Computed values

| formula | symmetry | lab value | functional | remark | result |
|---|---|---|---|---|---|
| rock salt lanthanum monosulphide | Fm3̄m, No. 225 | - | rVV10 | - | TO phonon at Γ 251 cm⁻¹ |
| α-calcium difluoride | - | zone-centre TO phonon 257 cm⁻¹ (fluorite) | rev-vdW-DF2 | - | TO phonon at Γ 251 cm⁻¹ |
| rhombohedral chromium(III) bromide | - | - | HSEsol | the highest polar mode's | TO phonon at Γ 320 cm⁻¹ |
| muriate of potash | - | zone-centre TO phonon 145 cm⁻¹ (NaCl type, infrared absorption) | PBE+D3 | - | TO phonon at Γ 144 cm⁻¹ |
| zinc blende boron monoarsenide | - | zone-centre TO phonon 695 cm⁻¹ (zinc blende, Raman scattering) | revPBE+D3 | - | TO phonon at Γ 710 cm⁻¹ |
| 1T-PtS2 | P-3m1 | - | DFT-r2SCAN | the highest polar mode's | TO phonon at Γ 327 cm⁻¹ |
| gallium(III) phosphide | - | zone-centre TO phonon 367 cm⁻¹ (zincblende, Raman) | rev-vdW-DF2 | - | TO phonon at Γ 349 cm⁻¹ |
| rutile MnF2 | P42/mnm | - | r2SCAN+D4 | the highest polar mode's | TO phonon at Γ 369 cm⁻¹ |
| pyrochlore neodymium zirconium oxide | - | - | DFT-PBEsol | the highest polar mode's | TO phonon at Γ 490 cm⁻¹ |
| zinc(II) selenide | - | zone-centre TO phonon 206 cm⁻¹ (cubic) | rVV10 | - | TO phonon at Γ 193 cm⁻¹ |
| table salt | - | zone-centre TO phonon 162 cm⁻¹ (rock-salt, single crystal, from assignment of second-order Raman spectra) | PET-OMat, harmonic, on a structure that the potential relaxed and DFT didn't | - | TO phonon at Γ 153 cm⁻¹ |
| wurtzite cadmium(II) sulfide | - | zone-centre TO phonon 242 cm⁻¹ | r2SCANh | the highest polar mode's | TO phonon at Γ 234 cm⁻¹ |
| γ-CuI | F-43m | zone-centre TO phonon 124 cm⁻¹ (zincblende) | DFT-r2SCAN | - | TO phonon at Γ 130 cm⁻¹ |
| Ba3V2O8 | R-3m | - | DFT-PBEsol | the highest polar mode's | TO phonon at Γ 860 cm⁻¹ |
| zinc blende cuprous chloride | F4̄3m, No. 216 | zone-centre TO phonon 166 cm⁻¹ (zinc blende, 190 K, Raman) | DFT (LDA) | - | TO phonon at Γ 190 cm⁻¹ |
| B1 calcium monoselenide | - | zone-centre TO phonon 168 cm⁻¹ | r2SCANh | - | TO phonon at Γ 181 cm⁻¹ |
| zinc blende manganese monosulfide | - | - | r2SCAN0 | - | TO phonon at Γ 283 cm⁻¹ |
| cubic SrTiO3 | Pm-3m | - | revTPSS | the highest polar mode's | TO phonon at Γ 533 cm⁻¹ |
| gallium(III) arsenide | - | zone-centre TO phonon 271 cm⁻¹ (table mostly at 300 K) | rev-vdW-DF2 | - | TO phonon at Γ 255 cm⁻¹ |
| rock salt europium monosulfide | - | zone-centre TO phonon 178 cm⁻¹ (300 K) | vdW-DF2 | - | TO phonon at Γ 176 cm⁻¹ |
| ytterbium monotelluride | Fm3̄m, No. 225 | zone-centre TO phonon 98 cm⁻¹ (IR) | r2SCAN+rVV10 | - | TO phonon at Γ 123 cm⁻¹ |
| LiF | Fm-3m | zone-centre TO phonon 307 cm⁻¹ (cubic) | DFT (LDA) | - | TO phonon at Γ 340 cm⁻¹ |
| alpha-elemental tin | Fd3̄m, No. 227 | zone-centre TO phonon 200 cm⁻¹ (diamond, k = 0), zone-centre LO phonon 200 cm⁻¹ (298 K, semiconducting form) | DFT-HSE06 | - | TO phonon at Γ 194 cm⁻¹; LO phonon at Γ 194 cm⁻¹ |
| geikielite (MgTiO3) | R-3 | - | DFT-HSE06 | the highest polar mode's | TO phonon at Γ 727 cm⁻¹ |